First-principles data

1. Bi1 Fe1 Te2 Zr2 (No. 115): DFT (PBEsol) lattice constant a 3.938 Å, lattice constant c 8.576 Å, density 8.769 g/cm³, mean distance to the nearest neighbour 2.898 Å, shortest distance from Te to its first shell of neighbours 2.955 Å, longest distance from Te to its first shell of neighbours 3.123 Å
2. Fe4 Mn1 Pt5 (No. 10): DFT (PBE) (remark: not the ground state) density of states within about 0.2 eV of the Fermi level 0.731 states/eV per atom, spin polarisation near the Fermi level -26.47 %, largest spin moment on one atom 3.481 μB
3. ordered Hf₀.₇₅Zr₀.₂₅O₂ (No. 121), -2% uniaxial deformation along [001]: DFT (PBEsol) mean transverse strain 0.233 %
4. Mg3 S2 Se3 Te1 Zn3 (No. 157): DFT (LDA) hole mass (harmonic mean over directions) 0.369 m_e
5. Ga1 In3 P1 Sb3 (No. 25), (001)-plane biaxial strain: +2.25%: r2SCAN+D3(BJ)-ATM energy relative to the unstrained cell 6.945 meV/atom, mean in-plane stress, positive in tension 1.511 GPa
6. Co3 Cu2 (No. 164), +2.4% uniaxial deformation along [0001]: MEAM (force field) volume 11.5 Å³ per atom
7. F2 Ge2 O1 (No. 12), (001) in-plane biaxial strain of -1.5%, no out-of-plane cell relaxation: r2SCAN+rVV10 shortest distance from Ge to its first shell of neighbours 1.890 Å
8. CaMgMn2Bi4 (Pmm2), at 6 GPa: DFT (PBEsol) volume 22.3 Å³ per atom